At the r2SCAN+rVV10 level, LaRhSb (I41md) shows a Fermi-level density of states of 0.50 per eV per atom. According to r²SCAN, praseodymium rhodium silicide (Pr₂Rh₃Si) (R3̄m, no. 166) has a formation energy from the elements of -0.86 eV per atom.